Calculated properties

## VTi3C4 [Cmmm, #65]
DFT (r2SCAN) results
shear modulus: 207 GPa
Young's modulus: 498 GPa